First-principles data

crystal; system; method; remark; in-plane surface stress τ in the direction of the 7.22 Å cell vector (positive in tension) [N/m]; surface stress component perpendicular to the 7.22 Å axis (positive in tension) [N/m]; absolute off-diagonal component of the surface stress tensor, with one axis along the 7.22 Å cell edge [N/m]
cubic ZrO2 (111) slab model (space group P-43m, 4 cation layers, no substrate); unpassivated, symmetry enforced; r2SCAN+rVV10; "not checked against measurements; keeps its phase only while its symmetry is held"; 5.24; 5.24; 0.00